{"compound": "wurtzite ZnO", "space_group": "P63mc", "system": "Cu on Zn's site next to Mg on Zn's site, charge 0, spin 1/2, about C1 symmetry, nucleus: Zn with 4 O at 1.96 to 1.99 Å, 3.17 Å from the atom with the most spin", "method": "DFT-HSE06", "eQV_zz/h (⁶⁷Zn) [MHz]": 4.94, "EFG asymmetry parameter η": 0.14, "Voronoi spin population of the atom [electrons]": 0.001, "d-orbital spin population in the atom's PAW sphere [electrons]": 0.001}